## amorphous SiO2 with 4.1 OH per nm², reaction [C6H4N3]* + Ru(EtCp)2 → EtCp* + [C6H4N3]Ru(EtCp) (Ru(EtCp)2 = bis(ethylcyclopentadienyl)ruthenium) at a full inhibitor layer of benzotriazole (bound by benzotriazole + OH* → C6H4N3* + H2O; 2.1 per nm²), 1.45 nm² cell, gas at 10 Pa
transition-state theory on rev-vdW-DF2//r2SCAN+rVV10 results
remark: not checked against measurements; a higher saddle may lie on the way; from a constrained structure, not a true saddle; one patch of a glass that a learned potential made; the slab has a lower form; with estimated vibrations
log10 of the rate constant of the reaction from the adsorbed state in s⁻¹ (250 °C): -31.3